compound	symmetry	method	remark	result
triclinic K₂Mn(SO₄)₂·2H₂O	P1̄, no. 2	revPBE+D3	D3 may have made this false	Mn spin magnetic moment ms 4.20 μB
o-LiBH₄	-	r2SCAN0	-	theoretical lowest direct bandgap 9.44 eV